Simulation summary

compound	space group	system	theory	remark	result
ScTa3S6	P6322	-	HSE06 hybrid DFT	-	formation energy -1.55 eV per atom
ordered Mg<sub>0.125</sub>Zn<sub>0.875</sub>Se	F-43m, #216	-	r2SCANh	-	electronic permittivity 5.78; lowest optical vibration at Γ 55 cm⁻¹; highest vibration at Γ, with the longitudinal shift 321 cm⁻¹
Cu<sub>2</sub>SiTe<sub>3</sub>	P4<sub>2</sub>/mnm, #136	-	HSE06 hybrid DFT	-	formation energy -0.16 eV per atom
AlLiMg<sub>2</sub>Se<sub>4</sub>	I-42m, #121	-	HSE06 hybrid DFT	-	magnetic moment 0.00 μB per atom
AgGaSi2As4	I-4	-	HSE06 hybrid DFT	-	theoretical least direct gap 0.90 eV; theoretical band gap with spin-orbit coupling 0.82 eV
AlCaNbO<sub>5</sub>	Cc, #9	-	r2SCAN meta-GGA	-	density 3.96 g/cm³; energy above competing phases 23 meV/atom; cohesive energy 6.50 eV/atom
O<sub>2</sub>W	P2<sub>1</sub>, #4	-	HSE06 hybrid DFT	-	theoretical band gap 1.18 eV
Ba<sub>9</sub>Cd<sub>4</sub>Sb<sub>8</sub>Te	Imm2, #44	-	r2SCAN+rVV10	-	density 5.46 g/cm³; energy above competing phases 26 meV/atom; cohesive energy 3.43 eV/atom
Na2PbNiO4	C2/c	-	Boltzmann equation in r2SCAN+U	without scattering by spins	ratio of the best direction's lattice thermal conductivity to the worst's at 300 K by the Boltzmann equation in r2SCAN+U 1.64; lattice thermal conductivity in its worst direction at 300 K by the Boltzmann equation in r2SCAN+U 3.38 W/(m K); mean lattice thermal conductivity in r2SCAN+U at 300 K 4.47 W/(m K)
C<sub>2</sub>Mg<sub>2</sub>ScTi<sub>4</sub>	R-3m, #166	-	r2SCAN meta-GGA	the magnetic order is undecided	magnetic moment 0.00 μB per atom
Au<sub>3</sub>BrRb<sub>4</sub>	Im-3m, #229	carriers: holes	a model fitted to full electron-phonon transport (PBEsol, on bands fitted to HSE06's)	-	best power factor with holes, as a mean over directions, by a model fitted to full matrix elements 3.0 μW/(cm K²)
BRh<sub>2</sub>	P6<sub>3</sub>/mmc, #194	spin-orbit: if heavy	r2SCAN meta-GGA	-	logarithmic mean energy of the phonons that couple in r2SCAN, with any correction for spin-orbit coupling 20.2 meV; London penetration depth without defects in r2SCAN, with any correction for spin-orbit coupling 35 nm; coherence length without defects in r2SCAN, with any correction for spin-orbit coupling 397 nm; spread of the superconducting gap over the Fermi surface in r2SCAN, with any correction for spin-orbit coupling 79 %; product of λ and the phonons' mean square energy in r2SCAN, with any correction for spin-orbit coupling 314 meV²
(310)-oriented Lu<sub>2</sub>O<sub>6</sub>S surface	C2/c, #15	-	r2SCAN meta-GGA	-	ionization energy 7.09 eV
As<sub>2</sub>La<sub>4</sub>O<sub>4</sub>TeZn<sub>2</sub>	I4/mmm, #139	temperature: 300	Boltzmann equation in PET-MAD, on a structure that the potential relaxed and DFT didn't	-	mean lattice thermal conductivity at 300 K by the Boltzmann equation in a learned potential 6.56 W/(m K); lattice thermal conductivity in its best direction at 300 K by the Boltzmann equation in a learned potential 8.54 W/(m K); lattice thermal conductivity in its worst direction at 300 K by the Boltzmann equation in a learned potential 2.60 W/(m K); ratio of the best direction's lattice thermal conductivity to the worst's at 300 K by the Boltzmann equation in a learned potential 3.28; mean lattice thermal conductivity with one isotope of each element at 300 K by the Boltzmann equation in a learned potential 6.65 W/(m K); mean width of the phonons, as a share of their frequency, at 300 K by the Boltzmann equation in a learned potential 1.88 %
antifluorite Li<sub>2</sub>Te	-	-	HSE06 hybrid DFT	-	theoretical least direct gap 4.04 eV
(111)-oriented AgIO<sub>6</sub>Pb<sub>2</sub> surface	Pa-3, #205	-	r2SCAN+U	perhaps lowered by a distortion	surface energy 0.50 J/m²
NO<sub>3</sub>S<sub>4</sub>TaZr<sub>3</sub>	P2<sub>1</sub>, #4	-	r2SCAN meta-GGA	-	theoretical least direct gap 2.69 eV
HfS	I4<sub>1</sub>md, #109	-	r2SCAN meta-GGA	-	formation energy -1.69 eV per atom
K2CuV2O7	P-421m	-	r2SCAN+rVV10	-	formation energy -2.26 eV per atom
ScHf2Ir2PtSnBiTe	#8	-	r2SCAN meta-GGA	-	magnetic moment 0.00 μB per atom
ordered Rb<sub>0.75</sub>Li<sub>0.25</sub>Br	R-3c, #167	element: Li, hole: whole	r2SCAN, with a whole hole	-	first inflection of the Li K edge with a whole hole 58.40 eV; first peak of the Li K edge with a whole hole 58.80 eV; cross-section at the first peak of the Li K edge with a whole hole 11.430 Mb; tallest peak of the Li K edge with a whole hole 58.80 eV
AgGaHg<sub>2</sub>Se<sub>4</sub>	I-42m, #121	-	HSE06+D3	-	volume 26.0 Å³ per atom
Rb3LuGe2O7	P63/mmc	-	r2SCANh	-	theoretical least direct gap 4.78 eV; density 5.14 g/cm³; energy above competing phases -44 meV/atom
(11-28)-oriented ISbW surface	P6<sub>3</sub>mc, #186	-	r2SCAN+rVV10	perhaps lowered by a distortion	surface energy 0.33 J/m²